DFT results

Within hybrid DFT (HSE06), a (100)-oriented surface of Mo5Ag (P2/m) (thickness t = 5.3 Å) is found to have a work function of 4.10 eV.
Within DFT (r2SCAN), Ti2Si (P31m) is found to have a lattice constant a of 6.860 Å and a lattice constant c of 3.459 Å.
A (100)-oriented surface of CsNaTe (P4/nmm) (thickness t = 10.5 Å) was studied in MVS, where its ionization energy equals 3.89 eV.
Cs2NbOCl5 (I4mm) was studied in DD-r2SCANH, where its theoretical widest gap near the Fermi level equals 5.280 eV and its theoretical gap between filled and empty levels equals 5.280 eV.
A (110)-oriented surface of CoNi4Al5 (C2/m) (thickness t = 7.6 Å) was studied in SCAN+rVV10 (remark: doubtful: it includes the strain energy of another functional's geometry), where its surface energy equals 2.43 J/m2.
Within HISS, a (010)-oriented surface of ordered Sr0.2Ca0.8O (C2/m) (thickness t = 6.8 Å) is found to have an ionization energy of 4.86 eV.
A neutral C-on-N antisite defect (C_{N}) in a sheet of CuC4N2H4Cl2 (26-atom simulation cell) was studied in r2SCAN+rVV10, where its net spin moment of the cell equals 1 μB and its largest spin moment on one atom equals 0.602 μB.
A neutral Ar interstitial (Ar_{i}) in CsAlC2O6 (R-3) (40-atom cell, μi = μi(pure element)) was studied in DFT-PBEsol, where its formation energy equals 1.56 eV.
Within SCAN+rVV10, Sb substituting for P (4-fold site) in Ca2Pt7GaP3 (F222) (1 in 12) is found to have a density of states within about 0.4 eV of the Fermi level of 0.333 states/eV per atom.
Within DFT-PBEsol, a (11-20)-oriented surface of CsNdS2 (R-3m) (thickness t = 6.3 Å) is found to have an electron affinity of 3.05 eV.
MoPdSe4 (P21/c) was studied in SG4, where its theoretical band gap equals 0.00 eV.
Within DFT (r2SCAN), a neutral C vacancy (V_{C}) in Si5C (Cmc21) (60-atom simulation cell) is found to have a density of states within about 0.4 eV of the Fermi level of 0.067 states/eV per atom.
Within BEEF-vdW, a (110)-oriented surface of Y4RuCu3 (P4/mmm) (thickness t = 7.2 Å) is found to have a density of states within about 0.2 eV of the Fermi level of 0.856 states/eV per atom.
A (010)-oriented surface of SrCuMnSe3 (P21/m) (thickness t = 3.9 Å) was studied in BEEF-vdW, where its work function equals 4.92 eV.
Within r2SCAN+D3(BJ)+SOC, MgZnSe2 (Pmc21) (remark: doubtful: it includes the strain energy of another functional's geometry) is found to have a formation energy of -1.12 eV/atom.
Within hybrid DFT (HSE06), a neutral Y vacancy (V_{Y}) (site 2 of 2) in ordered YIn1.5Al1.5N4 (P-4) (32-atom simulation cell) (remark: doubtful) is found to have a theoretical gap between filled and empty levels of 0.234 eV.